DFT results

Bi1 O7 Ru2 Y1 (space group No. 74); r²SCAN; B_0: 188 GPa
Ti6Ir5Cu (space group Cmmm); r²SCAN; B_0: 225 GPa
ordered Zr₀.₅Ti₀.₅C (space group No. 166); r²SCAN; B_0: 241 GPa
zinc-blende BeSe (space group F-43m); r²SCAN; B_0: 80 GPa; vs experiment: bulk modulus = 92 GPa (zincblende)
Al5 Au1 Co4 (space group No. 123); r²SCAN; B_0: 170 GPa
Rh2B (space group Pnnm); r²SCAN; B_0: 254 GPa
Nb3 Pd1 Ta4 (space group No. 123); r²SCAN; B_0: 197 GPa
ordered In₀.₂₅Ga₀.₆₂₅Al₀.₁₂₅ (space group No. 2); r²SCAN; B_0: 52 GPa
Mg1 Ti2 Zr1 (space group No. 99); r²SCAN; B_0: 79 GPa
Sc2MgRh3 (space group P4/mmm); r²SCAN; B_0: 141 GPa
Cu1 Mg2 O6 Te1 (space group No. 1); r²SCAN; B_0: 141 GPa
C2 Mo1 Ti1 (space group No. 160); r²SCAN; B_0: 310 GPa